DFT results

O loss from adsorbed HCOOH to give CHOH* and O* on Ru(0001) after preadsorption of 1.9 C5H5 per nm² (in-plane cell area 1.59 nm²) was studied in r2SCAN+rVV10//rev-vdW-DF2 (remark: the same calculation in rev-vdW-DF2 missed its lab check on clean surfaces' barriers; any barrier to entering the layer is left out), where its energy of the activated complex relative to the reactant in the gas phase equals -0.22 eV.

the elementary step HCOOH* → HCOO* + H* on C6H6-covered Mo(110) with 1.7 preadsorbed C6H6 per nm² (in-plane cell area 1.75 nm²) was studied in optB88-vdW//rev-vdW-DF2 (remark: the same calculation in rev-vdW-DF2 missed its lab check on clean surfaces' barriers; any barrier to entering the layer is left out), where its energy of the activated complex relative to the reactant in the gas phase equals -1.13 eV.

the surface reaction (CH3)2NNH2_ads → CH3N(CH2)NH2_ads + H_ads on Rh(111) with 9.9 × 10¹⁴ cm⁻² of preadsorbed F (in-plane cell area 1.01 nm²) was studied in rev-vdW-DF2 (remark: this method missed its lab check on clean surfaces' barriers; any barrier to entering the layer is left out), where its energy of the activated complex relative to the reactant in the gas phase equals -2.70 eV.

Within r2SCAN+rVV10//rev-vdW-DF2, the reaction Ir(EtCp)(cod)* → Ir(cod)* + (EtCp)* on Ir(211) precovered with 5.5 H per nm² (1.82 nm² cell, cod: 1,5-cyclooctadiene) (remark: the same calculation in rev-vdW-DF2 missed its lab check on clean surfaces' barriers; the barrier may be far too high, as the path may not begin at the reactant's lowest pose; any barrier to entering the layer is left out; DFT didn't follow the whole path) is found to have an energy of the activated complex relative to the reactant in the gas phase of -0.96 eV.